Calculated properties

compound, symmetry, method, remark, result
HfTi2Pt4As4, I-42m, GGA-PBEsol, without LO-TO splitting, highest-frequency Γ mode without LO–TO splitting 293 1/cm
Au2Sb, No. 194, GGA-PBEsol, -, ρλ along the c-axis 14.00 10⁻¹⁶ Ω m²